First-principles data

Compound  Space group  Theory  Mass density [g/cm^3]  E_hull (compound itself excluded from the hull) [meV atom⁻¹]  E_coh per atom [eV per atom]  measured
Mg1 Na4 Se6 Si2  C2  DFT-r2SCAN  3.50  -15  3.48  density 3.506 g/cm³ (monoclinic, from X-ray cell)